- gas-phase reaction Ni(CO)3(PF3) → Ni(CO)3 + PF3: PBE0-D3(BJ) r(Ni-P), leaving ligand, reactant geometry 2.098 Å, Wiberg-Mayer bond order to the leaving group (total) 0.49, relaxed force constant of the breaking bond 172 N/m, q_Bader(LG), reactant (LG = leaving group) 0.02 e, unrelaxed electronic dissociation energy 157 kJ/mol
- gas-phase reaction Ni(PMe3)3 → Ni(PMe3)2 + PMe3: PBE0-D3(BJ) r(Ni-P), leaving ligand, reactant geometry 2.112 Å, Wiberg-Mayer bond order to the leaving group (total) 0.51, relaxed force constant of the breaking bond 171 N/m, q_Bader(LG), reactant (LG = leaving group) 0.03 e, unrelaxed electronic dissociation energy 186 kJ/mol